First-principles data

Within r2SCAN+rVV10, ZnSO4·4H2O (space group P2_1/c) is found to have an electron effective mass at 17° from the c axis of 0.48 m_e, a me* (17° from a*) of 0.49 m_e and a conduction-band effective mass along b of 0.50 m_e.
Within r2SCAN+U, MnInF5 (space group Immm) is found to have a me* along a of 0.51 m_e, a conduction-band effective mass along b of 0.53 m_e and an electron m* (∥ c) of 0.53 m_e.
C22H20N6O10Zn (space group P-1) was studied in r2SCAN+rVV10, where its me* (12° from [1−10]) equals 1.2 m_e and its me* (4° from [110]) equals 2.7 m_e.
Within r2SCAN, BaFeCd2H8 (space group P-3m1) is found to have an in-plane electron effective mass m*ab of 0.92 m_e and an electron m* (∥ c) of 0.51 m_e.
CsTcH2F8 (space group P-1) was studied in r2SCAN, where its electron m* at 7° relative to the a axis equals 42 m_e.
Within r2SCAN, SrNdIO6 (space group P-31c) is found to have an in-plane electron effective mass m*ab of 0.68 m_e and an electron m* (∥ c) of 0.81 m_e.
CsCo(SO4)2 (space group P-1) was studied in r2SCAN+U, where its me* (3° from [110]) equals 32 m_e.
RbZnPuF6 (space group Imma) was studied in r2SCAN, where its conduction-band effective mass along b equals 34 m_e.
NaPbP3O9 (space group P-1) was studied in r2SCAN, where its electron effective mass at 16° from the c axis equals 1.1 m_e, its me* (14° from a*) equals 2.1 m_e and its effective mass of electrons (16° from the normal to the a–c plane) equals 4.6 m_e.
Within r2SCAN, MgCN2 (space group P6_3/mmc) is found to have an in-plane electron effective mass m*ab of 1.2 m_e and an electron m* (∥ c) of 0.42 m_e.
MgHgSe2 (space group C2/m) was studied in r2SCAN+rVV10, where its me* (10° from [101]) equals 0.17 m_e, its conduction-band effective mass along b equals 1.2 m_e and its me* (5° from [10−1]) equals 1.4 m_e.
Within r2SCAN+U+rVV10, PbCrSn2Cl8 (space group P-1) is found to have an effective mass of electrons (15° from the normal to the a–c plane) of 7.0 m_e, an electron effective mass at 4° from the normal to the ab plane of 9.3 m_e and an electron m* at 15° relative to the a axis of 21 m_e.
GdScO3 (space group R-3) was studied in r2SCAN, where its in-plane electron effective mass m*ab equals 3.5 m_e and its electron m* (∥ c) equals 9.8 m_e.
Within r2SCAN+rVV10, C15H24CrN3 (space group R3) is found to have an in-plane electron effective mass m*ab of 35 m_e and an electron m* (∥ c) of 12 m_e.
Ba4Pd2PtO10 (space group P2_1/c) was studied in r2SCAN, where its conduction-band effective mass along b equals 1.8 m_e, its electron effective mass at 13° from the c axis equals 4.6 m_e and its me* (13° from a*) equals 15 m_e.
NaAsSe3 (space group P21) was studied in r2SCAN+rVV10, where its me* (10° from a*) equals 0.11 m_e, its conduction-band effective mass along b equals 0.73 m_e and its electron effective mass at 10° from the c axis equals 1.0 m_e.